Simulation summary

With r²SCAN, we obtain for a (001)-oriented tetragonal Cu16Fe7ScSn8Se32 surface (I-42m, no. 121) a γ_surf of 0.4 J m-2.

Calculations on a (110)-oriented monoclinic Zn2Ni3SnO8 surface (C2/m, no. 12) with r²SCAN yield an electron work function of 4.2 eV.

With r²SCAN, we obtain for tetragonal NaLa3GeMo3O16 (P-4, no. 81) an electron self-trapping energy of 0.88 eV and an electron polaron level depth (E_CBM − ε_pol) of 1.84 eV.

With a search for surface states (r2SCAN), we obtain for hexagonal LuInO3 (P6_3cm, no. 185) a calculated in-gap extent of unoccupied surface states below the bulk CBM of 0.03 eV, a calculated band gap narrowing due to occupied surface states of 0.03 eV and a calculated energy range of the band gap covered by surface states of 0.06 eV.

With r2SCAN+U, we obtain for monoclinic Mg2V4O9 (C2/c, no. 15) a calculated minimum direct band gap of 1.12 eV.

With r2SCAN+rVV10, we obtain for hexagonal AlS (aluminum monosulfide) (P6_3/mmc, no. 194) a degree of elongation of the equilibrium particle shape of 1, a particle flatness (Wulff model) of 7.16, an area fraction of the dominant facet family in the Wulff shape of 75 %, a weighted surface energy of the Wulff shape of 0.30 J m-2, an energy of formation of a 5 nm nanocrystal of -0.919 eV/atom and a sphericity of the equilibrium crystal shape of 0.53.

Calculations on tetragonal Zr4PdSi (P4/mcc, no. 124) with r²SCAN yield a modulus of rigidity (G) of 51 GPa and an elastic modulus of 136 GPa.

Calculations on a (101)-oriented orthorhombic Fe5B6 surface (Cmmm, no. 65) with r2SCAN+rVV10 yield an electron work function of 5.1 eV.

With r2SCANh, we obtain for orthorhombic Ag2O3 (disilver trioxide) (Fdd2, no. 43) a calculated minimum direct band gap of 1.73 eV, a mass per unit volume of 7.05 g/cm3 and a decomposition energy (negative if stable) of 163 meV/atom. As measured, it has a density of 7.084 g/cm³.

With r²SCAN, we obtain for monoclinic YTa(AsO4)2(SO4) (Cc, no. 9) a magnetization M of 0.0 μ_B/atom.

Calculations on a dilute Pd solute in CoNiSi4 (R-3m) with r²SCAN yield a solution energy of Pd of -0.43 eV, a solution enthalpy ΔH_sol of Pd at the solid solubility limit of 0.60 eV and a relaxation volume of the Pd solute of 7.8 Å^3.

Calculations on hexagonal Lu5Ge3 (P6_3/mcm, no. 193) with r²SCAN yield a degree of elongation of the equilibrium particle shape of 1, a particle flatness (Wulff model) of 1.22, an area fraction of the dominant facet family in the Wulff shape of 34 %, a weighted surface energy of the Wulff shape of 1.44 J m-2, an energy of formation of a 5 nm nanocrystal of -0.618 eV/atom and a sphericity of the equilibrium crystal shape of 0.97.